| Compound | Symmetry | Case | Method | Remark | Result |
|---|---|---|---|---|---|
| HfNi₃Zn₂ | P-3m1, no. 164 | - | HSE | - | D(E) averaged from about 0.4 eV below to about 0.4 eV above EF 0.453 states/eV per atom |
| CaMgHg2Al2 | C2/m | - | MS0 | - | D(E) averaged from about 0.4 eV below to about 0.4 eV above EF 0.354 states/eV per atom |
| Rb₂AcOsO₆ | Fm-3m, no. 225 | strontium incorporated on the rubidium sublattice (SrRb), substituted fraction x = 1/8 | GGA-PBEsol | - | D(E) averaged from about 0.4 eV below to about 0.4 eV above EF 0.512 states/eV per atom |
| IrAgCu2Al4 | P3m1 | neutral Al-on-Ag antisite, 32-atom cell | OFR2 | - | D(E) averaged from about 0.4 eV below to about 0.4 eV above EF 0.244 states/eV per atom |
| Ca₂Pt₃NiGe₄ | P-4m2, no. 115 | - | v2-sregTM | - | D(E) averaged from about 0.4 eV below to about 0.4 eV above EF 0.499 states/eV per atom |
| BaAuIn₂Ge | I4mm, no. 107 | - | mBEEF | - | D(E) averaged from about 0.4 eV below to about 0.4 eV above EF 0.345 states/eV per atom |
| Sc₂IrInO₈ | Cmmm, no. 65 | neutral vacant scandium site (VSc), simulation box of 24 atoms | HSE | - | D(E) averaged from about 0.4 eV below to about 0.4 eV above EF 0.237 states/eV per atom |
| La₂BiS | R-3m, no. 166 | - | HSE | - | D(E) averaged from about 0.4 eV below to about 0.4 eV above EF 0.376 states/eV per atom |
| Zr₂Nb₃Fe | R-3m, no. 166 | molybdenum incorporated on the iron sublattice (MoFe), substituted fraction x = 1/4 | vdW-DF-C09 | - | D(E) averaged from about 0.4 eV below to about 0.4 eV above EF 1.009 states/eV per atom |
| ScHfPt₄Si₂ | Amm2, no. 38 | neutral vacant hafnium site (VHf), simulation box of 32 atoms | r²SCAN | - | D(E) averaged from about 0.4 eV below to about 0.4 eV above EF 0.314 states/eV per atom |
| Hf₃Te₂ | I4/mmm, no. 139 | - | OFR2 | - | D(E) averaged from about 0.4 eV below to about 0.4 eV above EF 0.568 states/eV per atom |
| MnPt₆Zn₅ | Cmmm, no. 65 | - | GGA-PBEsol | not the ground state | D(E) averaged from about 0.4 eV below to about 0.4 eV above EF 0.274 states/eV per atom; spin polarisation of the electronic states near the Fermi level 2.35 %; shear modulus (VRH average) 76.11 GPa; Young's modulus E in the Hill approximation 202.9 GPa; largest local magnetic moment (spin contribution) 3.741 Bohr magnetons; ν_VRH 0.333 |
| YPd₉In₂ | P4/mmm, no. 123 | neutral oxygen at an interstitial site (Oᵢ), simulation box of 24 atoms | r²SCAN | - | D(E) averaged from about 0.4 eV below to about 0.4 eV above EF 0.594 states/eV per atom |
| Mg3Y3PtCuAl | P3 | neutral Al-on-Mg antisite, 27-atom cell | r2SCAN+SOC | - | D(E) averaged from about 0.4 eV below to about 0.4 eV above EF 0.591 states/eV per atom |
| Ba2MgAu3Zn4 | P-4m2 | - | EV93 | - | D(E) averaged from about 0.4 eV below to about 0.4 eV above EF 0.535 states/eV per atom |
| HfPd₁₄Ag | P4/mmm, no. 123 | neutral vacant palladium site (VPd) (site 2 of 5), simulation box of 32 atoms | optB86b-vdW | - | D(E) averaged from about 0.4 eV below to about 0.4 eV above EF 1.120 states/eV per atom |